Simulation summary

Crystal & Space group & System & Functional & Remark & Result \\
\hline
AlSb & - & P(Sb), in the growth that favours it most, with chemical potentials relative to the elements of -1.46 eV for P and -0.48 eV for Sb & r²SCAN+rVV10 with HSE06 band edges & not checked against measurements & charge-state 0 formation energy (EF at the VB maximum) 0.43 eV; formation energy (EF = Eg/2) 0.43 eV \\
ScAl7N8 & Cm & Fe(i), an ordered alloy, in the growth that favours it most, with chemical potentials relative to the elements of 0 eV for Fe & r²SCAN with HSE06 band edges & a lower state may be missing; not checked against measurements & charge-state +2 formation energy (EF at the VB maximum) -0.70 eV; charge-state +1 formation energy (EF at the VB maximum) 1.94 eV; charge-state 0 formation energy (EF at the VB maximum) 5.89 eV; charge-state -1 formation energy (EF at the VB maximum) 10.72 eV; charge-state -2 formation energy (EF at the VB maximum) 16.19 eV; charge-state -3 formation energy (EF at the VB maximum) 22.35 eV \\
rutile TiO2 & P42/mnm & interstitial Ag, in the growth that favours it most, with chemical potentials relative to the elements of 0 eV for Ag & r²SCAN with HSE06 band edges & a lower state may be missing; not checked against measurements & charge-state +3 formation energy (EF at the VB maximum) -1.35 eV \\
Si & - & Bi(Si), in the growth that favours it most, with chemical potentials relative to the elements of 0 eV for Bi and 0 eV for Si & r²SCAN with HSE06 band edges + a hydrogenic model with r²SCAN's band mass & not checked against measurements & charge-state 0 formation energy (EF at the VB maximum) 1.97 eV \\
WO3 & P21/c & Sn(W), in the growth that favours it most, with chemical potentials relative to the elements of -3.41 eV for Sn and -5.96 eV for W & r²SCAN with HSE06 band edges & not checked against measurements & charge-state +2 formation energy (EF at the VB maximum) 2.01 eV; charge-state +1 formation energy (EF at the VB maximum) 3.02 eV; charge-state -2 formation energy (EF at the VB maximum) 6.21 eV; formation energy (EF = Eg/2) 3.11 eV \\
zinc-blende GeSi & - & Cu(Ge), in the growth that favours it most, with chemical potentials relative to the elements of -0.1 eV for Cu and 0 eV for Ge & r²SCAN with HSE06 band edges + a hydrogenic model with r²SCAN's band mass & not checked against measurements & charge-state 0 formation energy (EF at the VB maximum) 2.57 eV \\
2H-WSe2 & - & K(W), in the growth that favours it most, with chemical potentials relative to the elements of -2.35 eV for K and -1.76 eV for W & r²SCAN+rVV10 with HSE06 band edges & not converged with the cell's size; not checked against measurements & charge-state +1 formation energy (EF at the VB maximum) 6.05 eV; charge-state 0 formation energy (EF at the VB maximum) 6.02 eV \\
MgAl2O4 spinel & Fd-3m & Fe(Mg), in the growth that favours it most, with chemical potentials relative to the elements of 0 eV for Fe and -3.35 eV for Mg & r²SCAN with HSE06 band edges & the defect may not keep this charge in a larger cell; an unsure finite-size correction; not checked against measurements & charge-state +4 formation energy (EF at the VB maximum) -3.39 eV; charge-state +3 formation energy (EF at the VB maximum) -3.85 eV \\
α-Ga2O3 & R-3c & P(i), in the growth that favours it most, with chemical potentials relative to the elements of -0.71 eV for P & r²SCAN with HSE06 band edges + a hydrogenic model with r²SCAN's band mass & a lower state may be missing; not checked against measurements & charge-state 0 formation energy (EF at the VB maximum) 7.08 eV \\
B-Ta2O5 & - & Li(i), with the pure elements as reservoirs & HSE06 & a lower state may be missing; not converged with the cell's size; not checked against measurements & charge-state 0 formation energy (EF at the VB maximum) -0.99 eV \\
cubic Y2O3 & Ia-3 & Au(i), with the pure elements as reservoirs & HSE06 & a lower state may be missing; an unsure finite-size correction; not checked against measurements & charge-state +5 formation energy (EF at the VB maximum) -0.78 eV \\
MgO & - & Pd(i), in the growth that favours it most, with chemical potentials relative to the elements of 0 eV for Pd & r²SCAN with HSE06 band edges & a lower state may be missing; the defect may not keep this charge in a larger cell; an unsure finite-size correction; not checked against measurements & charge-state +4 formation energy (EF at the VB maximum) 4.41 eV \\
tetragonal ZrO2 & - & B(O), in the growth that favours it most, with chemical potentials relative to the elements of -1.35 eV for B and -5.34 eV for O & r²SCAN with HSE06 band edges & not checked against measurements & charge-state +4 formation energy (EF at the VB maximum) -12.89 eV; charge-state +3 formation energy (EF at the VB maximum) -8.11 eV; charge-state +2 formation energy (EF at the VB maximum) -3.53 eV; charge-state +1 formation energy (EF at the VB maximum) 0.75 eV; charge-state 0 formation energy (EF at the VB maximum) 4.80 eV; charge-state -1 formation energy (EF at the VB maximum) 9.34 eV \\
cubic SrTiO3 & Pm-3m & P(i), in the growth that favours it most, with chemical potentials relative to the elements of -0.18 eV for P & r²SCAN with HSE06 band edges & a lower state may be missing; not checked against measurements & charge-state +3 formation energy (EF at the VB maximum) -3.73 eV; charge-state -1 formation energy (EF at the VB maximum) 9.11 eV \\
h-BN & P63/mmc & Se(N), in the growth that favours it most, with chemical potentials relative to the elements of -0.03 eV for Se and -2.37 eV for N & r²SCAN+rVV10 with HSE06 band edges & not converged with the cell's size; not checked against measurements & charge-state +1 formation energy (EF at the VB maximum) 1.27 eV; charge-state 0 formation energy (EF at the VB maximum) 5.04 eV; charge-state -1 formation energy (EF at the VB maximum) 9.33 eV; formation energy (EF = Eg/2) 4.02 eV \\
2H-WS2 & P63/mmc & Ta(i), in the growth that favours it most, with chemical potentials relative to the elements of -1.08 eV for Ta & r²SCAN+rVV10 with HSE06 band edges & a lower state may be missing; not checked against measurements & charge-state +3 formation energy (EF at the VB maximum) 3.93 eV; charge-state +2 formation energy (EF at the VB maximum) 3.91 eV; charge-state 0 formation energy (EF at the VB maximum) 6.21 eV; charge-state -1 formation energy (EF at the VB maximum) 7.64 eV; formation energy (EF = Eg/2) 5.49 eV \\
alpha-AlF3 & R-3c & C(i), in the growth that favours it most, with chemical potentials relative to the elements of 0 eV for C & r²SCAN with HSE06 band edges & a lower state may be missing; the guest may have taken a host atom's site; an unsure finite-size correction; not checked against measurements & charge-state +4 formation energy (EF at the VB maximum) -6.43 eV \\
c-In2O3 & - & Ag(i), in the growth that favours it most, with chemical potentials relative to the elements of 0 eV for Ag & r²SCAN with HSE06 band edges & a lower state may be missing; not checked against measurements & charge-state +2 formation energy (EF at the VB maximum) 0.01 eV; charge-state +1 formation energy (EF at the VB maximum) 0.89 eV; formation energy (EF = Eg/2) 2.20 eV \\
CuAu-ordered GaAlAs2 & P-4m2 & Ba on Ga's site, an ordered alloy, in the growth that favours it most, with chemical potentials relative to the elements of -2.64 eV for Ba and -0.75 eV for Ga & r²SCAN with HSE06 band edges & not converged with the cell's size; not checked against measurements & charge-state 0 formation energy (EF at the VB maximum) 3.44 eV; charge-state -1 formation energy (EF at the VB maximum) 4.16 eV; formation energy (EF = Eg/2) 3.24 eV \\
3C-SiC & F-43m & Mg on Si's site, in the growth that favours it most, with chemical potentials relative to the elements of -0.01 eV for Mg and -0.59 eV for Si & r²SCAN with HSE06 band edges & not checked against measurements & charge-state -2 formation energy (EF at the VB maximum) 6.53 eV \\
cubic Sc2O3 & - & Sn(Sc), on the 8a site with 6 O neighbours at a mean 2.12 Å, in the growth that favours it most, with chemical potentials relative to the elements of 0 eV for Sn and -5.45 eV for Sc & r²SCAN with HSE06 band edges & not checked against measurements & charge-state +1 formation energy (EF at the VB maximum) -3.02 eV; charge-state 0 formation energy (EF at the VB maximum) 1.72 eV; charge-state -1 formation energy (EF at the VB maximum) 5.66 eV; formation energy (EF = Eg/2) -0.17 eV \\
zinc-blende BP & F-43m & Mg on B's site, in the growth that favours it most, with chemical potentials relative to the elements of -1.25 eV for Mg and -0.78 eV for B & r²SCAN with HSE06 band edges & not converged with the cell's size; not checked against measurements & charge-state 0 formation energy (EF at the VB maximum) 4.97 eV; charge-state -1 formation energy (EF at the VB maximum) 5.74 eV; formation energy (EF = Eg/2) 4.76 eV \\
HfZrO4 & P21 & W(Hf), an ordered alloy, in the growth that favours it most, with chemical potentials relative to the elements of 0 eV for W and -5.11 eV for Hf & r²SCAN with HSE06 band edges & not checked against measurements & charge-state -4 formation energy (EF at the VB maximum) 20.26 eV; formation energy (EF = Eg/2) 0.19 eV \\
Ge4Se3S & P-1 & Al(Ge), an ordered alloy, on the 2i site with 1 S + 2 Se neighbours at a mean 2.53 Å, in the growth that favours it most, with chemical potentials relative to the elements of -2.25 eV for Al and 0 eV for Ge & r²SCAN+rVV10 with HSE06 band edges & not checked against measurements & charge-state +1 formation energy (EF at the VB maximum) 1.29 eV; charge-state 0 formation energy (EF at the VB maximum) 1.88 eV; charge-state -1 formation energy (EF at the VB maximum) 2.66 eV; formation energy (EF = Eg/2) 1.88 eV \\